Simulation summary

monoclinic Ti4RuNi3Si4 [Pm, No. 6]
functional: r2SCAN
density ρ: 6.025 g/cc
average nearest-neighbor distance: 2.405 Å
a: 6.189 Å
b-axis length: 3.667 Å
c-axis lattice parameter: 7.055 Å
cell angle beta (conventional cell): 90.02 deg